DFT results

Q: What does HSE06 give for chalcopyrite AGSe?
A: The mass density is 5.554 g/cc, the mean nearest-neighbor separation is 2.484 Å, the lattice parameter a is 6.021 Å, the unit-cell edge length c is 11.07 Å and the mean bond length at the Ag site for 4-fold coordination is 2.664 Å.
Experiment gives it a density of 5.7 g/cm³ (chalcopyrite, 298 K) and a = 5.985, c = 10.9 Å (chalcopyrite, 298 K).

Task: estimate the HSE06 result for Ba2Mg2AsPO (Cmcm, no. 63).
Answer: mass density 4.600 g/cc, mean nearest-neighbor separation 2.535 Å, lattice parameter a 6.187 Å, b-axis lattice constant 16.79 Å, unit-cell edge length c 6.187 Å and mean bond length at the As site for 8-fold coordination 3.048 Å

Q: What does r2SCAN+D3(BJ) give for As4TeS5 (Cm, no. 8)?
A: The mass density is 4.298 g/cc, the mean nearest-neighbor separation is 2.388 Å, the lattice parameter a is 13.53 Å, the b-axis lattice constant is 3.644 Å, the unit-cell edge length c is 9.235 Å and the lattice parameter β (conventional cell) is 94.24 degrees.

Task: estimate the HSE06 result for KRb3Cl8F4 (I4/mmm).
Answer: mass density 2.499 g/cc, mean nearest-neighbor separation 2.328 Å, lattice parameter a 7.875 Å, unit-cell edge length c 14.04 Å, mean bond length at the Rb site for 4-fold coordination 2.810 Å and mean bond length at the K site for 4-fold coordination 2.709 Å

Task: estimate the r²SCAN result for Au3InBiSb (Amm2, no. 38).
Answer: mass density 11.95 g/cc, mean nearest-neighbor separation 2.829 Å, lattice parameter a 5.587 Å, b-axis lattice constant 13.44 Å, unit-cell edge length c 7.675 Å and mean bond length at the Bi site for 6-fold coordination 2.979 Å

Q: What does r²SCAN give for Rh10SiGe5 (Pm)?
A: The mass density is 10.49 g/cc, the mean nearest-neighbor separation is 2.412 Å, the lattice parameter a is 5.470 Å, the b-axis lattice constant is 3.926 Å, the unit-cell edge length c is 10.47 Å and the lattice parameter β (conventional cell) is 90.03 degrees.

Q: What does HSE06 give for CaSn2Ge2O9 (C2, no. 5)?
A: The mass density is 4.950 g/cc, the mean nearest-neighbor separation is 1.885 Å, the lattice parameter a is 7.470 Å, the b-axis lattice constant is 11.52 Å, the unit-cell edge length c is 5.008 Å and the lattice parameter β (conventional cell) is 118.1 degrees.

Task: estimate the r²SCAN result for Al2In4N5As (Cm).
Answer: mass density 5.936 g/cc, mean nearest-neighbor separation 2.028 Å, lattice parameter a 6.150 Å, b-axis lattice constant 10.35 Å, unit-cell edge length c 5.787 Å and lattice parameter β (conventional cell) 91.68 degrees

Task: estimate the HSE06 result for MgHgZn2SeS3 (Cm).
Answer: mass density 4.815 g/cc, mean nearest-neighbor separation 2.402 Å, lattice parameter a 14.88 Å, b-axis lattice constant 4.012 Å, unit-cell edge length c 6.925 Å and lattice parameter β (conventional cell) 117.7 degrees

Q: What does r²SCAN give for K2Fe2AlGaH12 (C2, no. 5)?
A: The mass density is 2.651 g/cc, the mean nearest-neighbor separation is 1.704 Å, the lattice parameter a is 12.47 Å, the b-axis lattice constant is 7.440 Å, the unit-cell edge length c is 4.294 Å and the lattice parameter β (conventional cell) is 110.1 degrees.

Q: What does r²SCAN give for MnNi4Si2Ge4 (I-42m, no. 121)?
A: The mass density is 6.676 g/cc, the mean nearest-neighbor separation is 2.317 Å, the lattice parameter a is 6.089 Å, the unit-cell edge length c is 8.540 Å, the mean bond length at the Ge site for 4-fold coordination is 2.413 Å and the mean bond length at the Si site for 4-fold coordination is 2.274 Å.

Q: What does r²SCAN give for Hf4N (Cmmm, no. 65)?
A: The mass density is 13.04 g/cc, the mean nearest-neighbor separation is 2.228 Å, the lattice parameter a is 7.478 Å, the b-axis lattice constant is 7.600 Å, the unit-cell edge length c is 3.261 Å and the average distance from Hf to the nearest atom is 2.230 Å.

Task: estimate the rVV10 result for V4Nb2MoWTe16 (Amm2, no. 38).
Answer: mass density 6.975 g/cc, mean nearest-neighbor separation 2.761 Å, lattice parameter a 13.88 Å, b-axis lattice constant 7.328 Å, unit-cell edge length c 12.69 Å and mean bond length at the Mo site for 6-fold coordination 2.793 Å

Task: estimate the r²SCAN result for Nb6Al7 (R-3m).
Answer: mass density 5.877 g/cc, mean nearest-neighbor separation 2.627 Å, lattice parameter a 5.161 Å, unit-cell edge length c 27.43 Å and mean bond length at the Nb site for 8-fold coordination 2.893 Å

Q: What does HSE06 give for Mg2Ge2SbAs2P (C2, no. 5)?
A: The mass density is 4.061 g/cc, the mean nearest-neighbor separation is 2.448 Å, the lattice parameter a is 12.58 Å, the b-axis lattice constant is 6.010 Å, the unit-cell edge length c is 6.038 Å and the lattice parameter β (conventional cell) is 117.2 degrees.

Task: estimate the r²SCAN result for Cd4Te3Se (P-43m, no. 215).
Answer: mass density 5.631 g/cc, mean nearest-neighbor separation 2.746 Å, lattice parameter a 6.453 Å, mean bond length at the Se site for 4-fold coordination 2.696 Å and mean bond length at the Te site for 4-fold coordination 2.829 Å

Q: What does r²SCAN give for TaVPt6 (Pmm2, no. 25)?
A: The mass density is 19.19 g/cc, the mean nearest-neighbor separation is 2.729 Å, the mean bond length at the V site for 12-fold coordination is 2.765 Å and the mean bond length at the Ta site for 12-fold coordination is 2.784 Å.

Q: What does r²SCAN give for MgCu2TiS4 (I-4, no. 82)?
A: The mass density is 3.475 g/cc, the mean nearest-neighbor separation is 2.314 Å, the lattice parameter a is 5.375 Å, the unit-cell edge length c is 10.83 Å and the mean bond length at the Cu site for 4-fold coordination is 2.306 Å.

Q: What does r²SCAN give for lanthanum tantalate (C2/c, no. 15)?
A: The mass density is 7.687 g/cc, the mean nearest-neighbor separation is 1.988 Å, the lattice parameter a is 7.249 Å, the b-axis lattice constant is 11.47 Å, the unit-cell edge length c is 5.157 Å and the lattice parameter β (conventional cell) is 129.3 degrees.

Task: estimate the r²SCAN result for Ca4MnHgO6 (C2/m, no. 12).
Answer: mass density 5.314 g/cc, mean nearest-neighbor separation 2.300 Å, lattice parameter a 5.831 Å, b-axis lattice constant 9.992 Å, unit-cell edge length c 5.825 Å and lattice parameter β (conventional cell) 109.5 degrees

Q: What does r²SCAN give for Pd4AgAu3Zn2 (Amm2, no. 38)?
A: The mass density is 13.44 g/cc, the mean nearest-neighbor separation is 2.690 Å, the lattice parameter a is 4.147 Å, the b-axis lattice constant is 4.156 Å, the unit-cell edge length c is 18.00 Å and the mean bond length at the Au site for 12-fold coordination is 2.890 Å.

Task: estimate the r²SCAN result for AlGa3N2PSb (Imm2, no. 44).
Answer: mass density 5.107 g/cc, mean nearest-neighbor separation 2.122 Å, lattice parameter a 7.098 Å, b-axis lattice constant 7.311 Å, unit-cell edge length c 10.45 Å and mean bond length at the Ga site for 2-fold coordination 2.077 Å

Task: estimate the PBEsol result for SnGe3STeSe2 (Pm, no. 6).
Answer: mass density 5.803 g/cc, mean nearest-neighbor separation 2.654 Å, lattice parameter a 4.087 Å, b-axis lattice constant 7.980 Å, unit-cell edge length c 5.740 Å and lattice parameter β (conventional cell) 90.93 degrees

Task: estimate the r²SCAN result for AlIn2GaN4 (I-4, no. 82).
Answer: mass density 6.083 g/cc, mean nearest-neighbor separation 1.971 Å, lattice parameter a 4.743 Å, unit-cell edge length c 9.278 Å, mean bond length at the In site for 4-fold coordination 2.162 Å and mean bond length at the Al site for 4-fold coordination 1.896 Å